Q: What does DFT (r2SCAN) give for Sc2WO6 [P42/mnm, #136]?
A: The density is 5.82 g/cm³, the energy above competing phases is 9 meV/atom and the cohesive energy is 6.87 eV/atom.

Task: estimate the hybrid DFT (HSE06) result for SrAlNbO5 [C2/c, #15].
Answer: calculated band gap 4.7 eV

Q: What does DFT (r2SCAN) give for ordered PtHg0.2Zn0.8 [P4/mmm, #123]?
A: The net moment is 0.0 μB per atom.

Q: What does Boltzmann equation in PET-OMat, on a structure that the potential relaxed and DFT didn't give for Mg4VO5 [R-3m] (temperature: 300)?
A: The mean width of the phonons, as a share of their frequency, at 300 K by the Boltzmann equation in a learned potential is 0.89 %, the share of the heat-carrying phonons' scattering that is by four-phonon collisions at 300 K by the Boltzmann equation in a learned potential is 10.7 % and the free path beyond which half of the heat is carried at 300 K by the Boltzmann equation in a learned potential is 17.8 nm.

Q: What does hybrid DFT (HSE06) give for LiZrPdIn [F-43m, #216]?
A: The volume is 17 Å³ per atom.

Task: estimate the r2SCAN+rVV10 result for NaSc3S4 [R-3m, #166].
Answer: contrast of the reflectance between polarisations at 633 nm 31 points

Q: What does r2SCAN+rVV10 give for a (310) slab of thallium arsenic selenide (Tl3AsSe3) [P213, #198] (remark: perhaps lowered by a distortion)?
A: The surface energy is 0.4 J/m².

Task: estimate the DFT (r2SCAN) result for a (10-10) slab of barium tetragermanate (BaGe4O9) [P321, #150].
Answer: surface energy 1.2 J/m²

Task: estimate the DFT (r2SCAN) result for LiGaTi2O6 [Cm].
Answer: electronic permittivity by r2SCAN 4.63

Task: estimate the DFT (r2SCAN) result for Ni4Pt [I4/m].
Answer: volume 12 Å³ per atom

Q: What does DFT (r2SCAN) give for ZnFeS2 [P-4m2, #115] (temperature: 300)?
A: The share of the heat-carrying phonons' scattering that is by four-phonon collisions at 300 K by the Boltzmann equation in r2SCAN is 27.6 % and the free path beyond which half of the heat is carried at 300 K by the Boltzmann equation in r2SCAN is 275.5 nm.

Q: What does r2SCAN, with a core hole give for ZnSc4N3 [P63/mmc, #194]?
A: The mean Sc 2p3/2 binding energy with a core hole is 398.65 eV and the range of the Sc 2p3/2 binding energies over the sites is 0.20 eV.

Q: What does r2SCAN+U give for CaFeSb4O12 [P-1, #2]?
A: The density is 5.66 g/cm³ and the energy above competing phases is 46 meV/atom.

Q: What does BEEF-vdW give for NdAg3As [Cmme, #67]?
A: The volume is 23 Å³ per atom.

Q: What does DFT (r2SCAN) give for Ra2YBiO6 [Fm-3m]?
A: The energy of formation is -2.6 eV per atom.

Q: What does phonons at Γ and the response to a field (r2SCAN) give for AlGeO2N [Cc, #9] (temperature: 300, bands: hse06, carriers: electrons, doping: 19)?
A: The static permittivity, as AMSET was given it is 15.3 and the polar phonon's effective energy is 74 meV.